When Al₄N₃P [P4̄3m] is calculated with DFT-PBE, the bulk modulus K is 149 GPa.
When C₂SiTi [P6₃mc] is calculated with PET-MAD-S 1.6 (machine-learned potential), the bulk modulus K is 178 GPa.
We ran DFT-PBEsol on N₃Sc₂Y [Immm] and found that its bulk modulus K is 194 GPa.
When Ba₂HfO₆Pb [P4/mmm] is calculated with SevenNet-0 (machine-learned potential), the bulk modulus K is 122 GPa.